Computed values

When BaRh4SO7 [Cm] (close pair) is calculated with r2SCAN meta-GGA (remark: doubtful: the cells may differ in a second way, such as a distortion that only some of them made, so their differences needn't come from the stated change), the minimum S–S separation is 3.495 Å.